DFT results

At the DFT (r2SCAN) level, yttrium carbonate (I213) shows a calculated minimum direct band gap of 6.52 eV.

At the DFT (r2SCAN) level, Ge1 Na1 S7 Sm3 (P63) shows an rms displacement of Na along c at 298 K of 0.096 Å, a root mean square atomic displacement (Na, ⊥ c, 298 K) of 0.096 Å, an rms displacement of Sm along c at 298 K of 0.092 Å, a root mean square atomic displacement (Sm, ⊥ c, 298 K) of 0.085 Å, an rms displacement of Ge along c at 298 K of 0.073 Å and a root mean square atomic displacement (Ge, ⊥ c, 298 K) of 0.087 Å.

According to DFT (r2SCAN), B2 Ca1 O8 Si2 (P-1) has a phonon free energy at 50 K of 108 meV/atom, a phonon free energy at 100 K of 107 meV/atom, a phonon free energy at 200 K of 104 meV/atom, a phonon free energy at 298 K of 95 meV/atom, a phonon free energy at 600 K of 43 meV/atom and a phonon free energy at 1000 K of -77 meV/atom.

According to DFT (r2SCAN), the N(1s) photoemission peak of rock-salt hafnium nitride (reference: TiN, in space group 225) has a XPS binding energy referenced to EF of 397.84 eV, a core-level ΔEb of 0.67 eV, an initial-state core-level shift of 0.57 eV and a final-state contribution to the CLS of 0.10 eV.

At the DFT (r2SCAN) level, Ga2 O6 Sr3 (I4/mmm) shows a Sr-projected ⟨ωph⟩ of 147 cm⁻¹, a Ga-projected ⟨ωph⟩ of 243 cm⁻¹ and an O-projected ⟨ωph⟩ of 378 cm⁻¹.

At the r2SCAN and HSE06 level, Ag1 F8 Sr2 Zn1 (P-1) (remark: has imaginary modes) shows a high-frequency relative permittivity of 2.33, a n of 1.53, a refractive index anisotropy (Δn) of 0.129, an optical reflectivity at photon energies below Eg of 0.044, an electronic polarizability of 13.2 Å³ per formula unit and a highest polar LO phonon frequency of 500 cm⁻¹.

According to r2SCAN+rVV10, CHKN4O (P21/c) has a phonon cut-off frequency ν_max of 2930 cm⁻¹, a highest long-wavelength LO phonon frequency ωLO of 2926 cm⁻¹, a centroid of the phonon DOS of 762 cm⁻¹, a ΘD from the first moment of the phonon DOS of 1462 K, a width of the largest phonon bandgap of 1084 cm⁻¹ and a zero-point vibrational energy of 141.8 meV/atom.

At the DFT (r2SCAN) level, Ga6 La4 O15 (Ima2) (calculated at 300 K) shows a lattice thermal conductivity along the a axis within a single 100 nm grain of 1.1 W/mK, a lattice thermal conductivity along the b axis within a single 100 nm grain of 1.3 W/mK and an intragrain lattice thermal conductivity along c for a grain size of 100 nm of 0.99 W/mK.